DFT results

Formula, Symmetry, System, Functional, Remark, Result
Ag₆SnZn, Pmm2, (100) in-plane biaxial strain of -2.4%, PBEsol, doubtful, elastic strain energy 11.92 meV atom⁻¹
C14 Laves phase TiFe2, P63/mmc, -1.6% biaxial strain in the (0001) plane, EAM (force field), -, elastic strain energy 7.255 meV atom⁻¹; average in-plane stress (tensile positive) -5.623 GPa